According to r²SCAN, interstitial N2 in a-InGaZnO4 (cooling rate 270 K/ps) (charge 0, as an N2 molecule, with N bonded to no metal, and N bonded to In at 2.52 Å) (remark: a learned potential made the glass) has a N–N bond distance of 1.095 Å, a highest defect-mode frequency in the harmonic, fixed-host approximation of 2376 cm⁻¹ and a mean QTAIM charge of those N atoms of -0.05 e.